[DFT-PBEsol] Co [P63/mmc], under a constant hydrostatic pressure of 8 GPa, in tension along [2-1-10], other stresses relaxed, stress and strain counted from the hydrostatic state: distance between the Co-Co neighbours that the load stretches most (at 8.4% tensile strain) = 2.637 Å, distance between the Co-Co neighbours that the load stretches most (at 10% tensile strain) = 2.676 Å